First-principles data

PBEsol at r²SCAN's lattice gives Al on Y's site next to Al on Y's site in cubic Y2O3 (Ia-3) (charge 0, C1 symmetry) (remark: the structure may be metastable in r2SCAN) an average distance to 4 neighbouring O atoms from the defect Al whose closest O is nearer of 1.868 angstrom and a mean Al–O distance over 2 neighbors of the defect Al with the longer nearest-O distance of 1.869 angstrom. RPBE at r²SCAN's lattice predicts that Al on Zn's site next to Cu on Zn's site in wurtzite ZnO (P63mc) (charge 0, C1 symmetry) (remark: the structure may be metastable in r2SCAN) has an average distance between the defect Al atom and 4 neighboring O atoms of 1.788 angstrom.